First-principles data

Compound, Symmetry, Case, Theory, Remark, Result
Ba3FeNb2O9, "P-3m1, trigonal", "Ti substitutional on Nb (TiNb), 1 out of 6", PBEsol, -, energy of substitution -0.84 eV
Co3Cu2, R-3m, "(10-11) surface, 8.5 Å film", r2SCAN+rVV10, -, magnetic moment 1.10 Bohr magnetons per atom
ZrTi3Se8, -, "neutral Zr-on-Ti antisite in a sheet, 36-atom cell, from the pure elements", HSE06, doubtful: it includes the strain energy of another functional's geometry, energy of formation -0.76 eV
AgAu7Sn8Sb8, "P1, triclinic", -, r²SCAN, doubtful: it includes the strain energy of another functional's geometry, ΔH_mix relative to AuSnSb (Pbca) and AgSnSb (Pbca) 2.698 meV/atom
Sc3Pd12Sb, P4/mmm, -, GAM, -, D(E) averaged from about 0.4 eV below to about 0.4 eV above E_F 0.456 states/eV per atom
Ni2AgCuIn8(110) surface, "P422, tetragonal", thickness t = 13.9 Å, r²SCAN, -, D(E) averaged from about 0.2 eV below to about 0.2 eV above E_F 0.468 states/eV per atom
BaMgPF(101) surface, "P4/nmm, tetragonal", thickness t = 7.8 Å, vdW-DF-C09, -, conduction band minimum below the vacuum level 2.37 eV
HfIrGe(11-20) surface, "P63mc, hexagonal", thickness t = 10.6 Å, LDA, "doubtful: the cells may differ in a second way, such as a distortion that only some of them made, so their differences needn't come from the stated change", vacuum work function 4.64 eV
K2CuP, "Cmcm, orthorhombic", "neutral P-on-Cu antisite (PCu), 32-atom simulation cell", rev-vdW-DF2, -, calculated largest energy gap near the Fermi level 0.762 eV; calculated gap between the highest occupied and lowest unoccupied levels 0.762 eV
Pb4S3Se(010) surface, "Pmmn, orthorhombic", thickness t = 9.0 Å, PBEsol, -, conduction band minimum below the vacuum level 3.64 eV
Zr2C(11-20) surface, "R-3m, rhombohedral", thickness t = 5.0 Å, LDA, -, D(E) averaged from about 0.2 eV below to about 0.2 eV above E_F 1.024 states/eV per atom
YZr3(0001) surface, "P63/mmc, hexagonal", thickness t = 10.4 Å, r²SCAN, -, vacuum work function 3.79 eV
AuCu4(110) surface, "I4/mmm, tetragonal", thickness t = 7.7 Å, r2SCAN+D4, -, vacuum work function 4.78 eV
ZrNi2Si2, I4/mmm, -, HSE03, -, D(E) averaged from about 0.4 eV below to about 0.4 eV above E_F 0.420 states/eV per atom
Li2MoOF5, "Cm, monoclinic", -, HSE06, -, calculated gap between the highest occupied and lowest unoccupied levels 3.316 eV; largest atomic spin magnetic moment 0.548 μB
alpha-Co, "P63/mmc, hexagonal", "As substitutional (AsCo), 1 out of 36", SOGGA, -, D(E) averaged from about 0.4 eV below to about 0.4 eV above E_F 0.999 states/eV per atom; electron spin polarization in an energy window around E_F -51.73 %; largest atomic spin magnetic moment 1.652 μB
Cd4ZnO5(11-20) surface, "R3m, rhombohedral", thickness t = 5.2 Å, PBEsol, -, IP 5.63 eV
TiMoNi2Al4, "Pmm2, orthorhombic", "neutral Mo vacancy (VMo), 32-atom simulation cell", HISS, -, D(E) averaged from about 0.4 eV below to about 0.4 eV above E_F 0.300 states/eV per atom; electron spin polarization in an energy window around E_F 12.47 %; total spin magnetic moment of the cell 4.939 μB; largest atomic spin magnetic moment 0.513 μB
Ga4Al4As5Sb3, P3m1, "Sn substituting for Ga (site 2 of 4), 1 in 12", r²SCAN, -, energy of substitution 1.21 eV
La2PdGe2, "C2/m, monoclinic", "neutral Pd-on-La antisite (PdLa) (8-fold site), 30-atom simulation cell", PBEsol, -, D(E) averaged from about 0.4 eV below to about 0.4 eV above E_F 0.600 states/eV per atom
Ba5Sr4Mg, P4/mmm, "(101) surface, 12.9 Å film", vdW-DF3-opt1, doubtful: it includes the strain energy of another functional's geometry, surface energy γ 0.48 J/m^2
In8Al15GeAs20Sb4, "P3m1, trigonal", -, AM05, "doubtful: the moment doesn't fit the electron count, so bands are partly filled on this k-mesh", largest atomic spin magnetic moment 0.095 μB
AlNbCN(11-20) surface, "P3m1, trigonal", thickness t = 8.1 Å, LDA, doubtful: it includes the strain energy of another functional's geometry, surface energy γ 1.88 J/m^2
Cu2NiAl3, "P4/mmm, tetragonal", -, vdW-DF3-opt2, -, calculated VBM–CBM gap 0.00 eV
Ti3VO8, "P2/m, monoclinic", "N substitutional on O (N_O) (site 4 of 4), 1 out of 32", HSE06, -, energy of substitution 4.58 eV
WPt4Cu3, "I4/mmm, tetragonal", -, r²SCAN, -, lattice parameter along the a axis 3.912 angstrom; c 14.65 angstrom; D_calc 17.10 g/cm³; nearest-neighbor distance averaged over all atoms 2.663 angstrom; minimum interatomic distance 2.663 angstrom
Pt4Pd4Bi, "I4/mmm, tetragonal", -, PET-MAD-S 1.6 (machine-learned potential), -, lowest optical phonon frequency at Γ (imaginary shown as negative) 72.61 cm-1
Mg3Ag3Sn, "P63/m, hexagonal", "neutral Sn vacancy (VSn), 28-atom cell, μ_i = μ_i(pure element)", optB88-vdW, doubtful: it includes the strain energy of another functional's geometry, energy of formation 0.96 eV
Mn2FeAl3(101) surface, "P4/mmm, tetragonal", thickness t = 8.1 Å, PBEsol, -, vacuum work function 4.17 eV
Nb14WZn, "P4/mmm, tetragonal", "neutral H interstitial (H_i), 32-atom simulation cell", r²SCAN, -, D(E) averaged from about 0.4 eV below to about 0.4 eV above E_F 0.971 states/eV per atom
Zr3Ti3GeSi2(10-10) surface, "P-62m, hexagonal", thickness t = 12.2 Å, r²SCAN, -, surface energy γ 2.45 J/m^2
NaCl-type ScSe, -, -, BEEF-vdW, -, D(E) averaged from about 0.2 eV below to about 0.2 eV above E_F 0.659 states/eV per atom; average electron speed at the Fermi level 6.107 10⁵ m/s